MgCdHg2Te4 [I-42m]
functional: GGA-PBEsol
lowest zone-centre optic mode frequency (negative when imaginary): 23.82 cm-1

monoclinic ordered Nb0.5Ta1.5C [No. 12]
functional: PET-MAD-S 1.6 (machine-learned potential)
lowest zone-centre optic mode frequency (negative when imaginary): 109.1 cm-1